| formula | space group | case | functional | remark | result |
|---|---|---|---|---|---|
| o-HfO<sub>2</sub> | #29 | C on the O site paired with Sc on the Hf site (C<sub>O</sub>–Sc<sub>Hf</sub>), charge 0, spin 1/2, on the O site with 3 Hf at a mean 2.10 Å, about C1 symmetry, nucleus: Hf with 6 O at 2.08 to 2.31 Å and 1 C at 2.35 Å, 2.35 Å from the atom with the most spin | r2SCAN on HSE06 geometries | this charge is never the stable one; the electron may be partly the host's own | net spin within the atom's Voronoi cell 0.060 electrons |
| reconstructed hydroxylated tetragonal SrTiO<sub>3</sub>(001), SrO-terminated, with OH bridging two Sr and lattice OH, after replacing 3.3 OH per nm² by Br | - | removal of one surface atom as SrBr2(g), 1.21 nm² cell | rev-vdW-DF2//r2SCAN+rVV10 | not checked against measurements; an upper bound | ΔE<sub>removal</sub> at the most favorable site found, with any ligands drawn from the surface 3.98 eV |
| C | #227 | B at an interstitial site (B<sub>i</sub>), net spin 0 μB at charge +1 and 1 μB at charge 0, in a metastable form at charge +1 | r2SCAN | such barriers missed their lab check, and real ones can be far lower | classical hole-capture energy barrier from the crossing of the configuration-coordinate curves, initial charge 0 0.80 eV; non-radiative hole-capture barrier by Marcus theory, starting from charge state 0 0.74 eV |
| protolytic elimination of HCl from SnCl<sub>2</sub> + CH<sub>3</sub>CH<sub>2</sub>OH to form Sn(CH<sub>3</sub>CH<sub>2</sub>O)Cl in the gas phase | - | - | collision-limit rate theory on CCSD(T)//ωB97X-D3(BJ) | the same calculation in ωB97M-V missed its lab check on rates; no saddle was found, and the real rate may be far lower | decadic logarithm of an upper limit on the reaction rate constant in cm³ per molecule per second at 100 °C in the high-pressure limit -16.2; decadic logarithm of an upper limit on the reaction rate constant in cm³ per molecule per second at 200 °C in the high-pressure limit -15.0; decadic logarithm of an upper limit on the reaction rate constant in cm³ per molecule per second at 300 °C in the high-pressure limit -14.2; decadic logarithm of an upper limit on the reaction rate constant in cm³ per molecule per second at 400 °C in the high-pressure limit -13.6 |
| pristine In<sub>0.5</sub>Ga<sub>0.5</sub>As (110) facet | - | surface In atom (bonded to 3 As, and to N of the adsorbate; 0.4 Å below the adsorbate-free surface's top heavy atom) beside intact adsorbed SiMe3(NMe2), coverage 0.69 per nm² | PBEsol ΔSCF on r2SCAN+rVV10 geometries | its lab check passed, but had no case like this; the alloy is an ordered stand-in | In 3d5/2 chemical shift referenced to the substrate's own In 3d5/2 line 0.10 eV |
| amorphous indium zinc oxide with an atomic In:Zn ratio of 5:1 | - | In atom (bonded to 5 O; to 6 O without the defect; 3.11 Å from the defect) at interstitial H (charge -1; as a hydroxyl; nearest metals Zn at 2.5 Å, In at 2.7 Å, In at 2.9 Å, In at 2.9 Å and In at 3.1 Å) | HSE06 on r2SCAN geometries | such values missed their lab check, which had only other elements; a learned potential made the glass; it may ionize in a larger cell; metals trap two of the electrons, and in HSE06 such forms are almost never as stable as charge +1; includes a lasting rearrangement of the glass | ¹¹⁵In quadrupole coupling C_Q (eQV_zz/h) -275 MHz |
| anatase TiO2 | I41/amd | N on O's site next to Y on Ti's site, in its lowest form at each charge | HSE06 | the supercell may bias an open shell's anisotropy; not checked against measurements | lowest principal value of the elastic dipole tensor for q = +1, E<sub>F</sub> = E<sub>VBM</sub> (positive = expansive) 24.7 eV; intermediate principal value of the elastic dipole tensor (positive = expansive) for charge state +1, Fermi level at the VBM 25.9 eV; largest principal value of the elastic dipole tensor in charge state +1 with the Fermi level at the VBM (positive for lattice expansion) 29.9 eV |
| [Fe(H<sub>3</sub>SiO<sub>4</sub>)<sub>2</sub>(H<sub>2</sub>O)<sub>4</sub>] (solvent: water) | - | octahedral, quintet, ligand bound by 2 O, protonated at O ×6; ligand, in any protonation state: silicate | ωB97M-V/SMD//B3LYP-D4 with no outer waters | - | minimum Wiberg bond index between Fe and the ligand's O atoms 0.18; highest Wiberg index of the Fe–O bonds to the ligand 0.29; lowest Wiberg index between iron and an aqua ligand 0.10; largest Wiberg index between iron and any aqua ligand 0.14 |
| CH<sub>3</sub>CHOH on chd-precovered Ru(0001) (1.9 chd/nm²) | - | 1.59 nm² cell, chd: 1,3-cyclohexadiene | rev-vdW-DF2 | - | net QTAIM charge on the adsorbate -0.27 e; work-function difference between the surface with and without the adsorbate 0.16 eV; upper end of the adsorbate's harmonic vibrational spectrum 3426 cm-1 |
| amorphous oxide with a metal composition of In:Ga:Zn = 2:1:2 | - | Ga atom (bonded to 4 O; 3.39 Å from the defect) at an O vacancy holding one H (charge +1; as H on metal; the missing O was bonded to 2 Ga and 1 Zn; nearest metals Ga at 1.7 Å, Zn at 2.1 Å, Ga at 2.8 Å, Zn at 2.9 Å and In at 3.4 Å) | r2SCAN | such values missed their lab check; a learned potential made the glass; includes a lasting rearrangement of the glass | ⁷¹Ga QCC (C_Q) -16.5 MHz; EFG tensor asymmetry 0.48 |
| NaCl-type AlN with 12.5% Be and 12.5% Zr substitution on the cation sublattice | - | stress-free, one quasi-random Al36Be6Zr6N48 cell | HSE06 on r2SCAN+rVV10 geometries | this method missed its lab check | theoretical bandgap (counting any defect levels) 3.0 eV |
| amorphous oxide with a metal composition of In:Ga:Zn = 2:3:1 | - | In atom (bonded to 5 O and 1 H; to 6 O without the defect; 2.16 Å from the defect) at interstitial H (charge -1; as H on metal; nearest metals Ga at 1.7 Å, In at 2.2 Å, Ga at 2.8 Å, Zn at 2.9 Å and In at 3.0 Å) | r2SCAN | not checked against measurements; a learned potential made the glass; usually not the lowest form at this charge; includes a lasting rearrangement of the glass; without the cell's charged background, about 0.2 eV higher per unit of positive charge; with the core hole its sign may differ | initial-state In 1s core-level shift (CLS) from the mean In binding energy in the defect-free film 0.03 eV; In 1s binding energy shift in the initial-state approximation, relative to the same atom without the defect 0.23 eV |